Q: What does GGA-PBEsol give for a (001) slab of orthorhombic AuAg3 (Pmmn) (5.0 Å film)?
A: The calculated band-gap energy is 0.00 eV.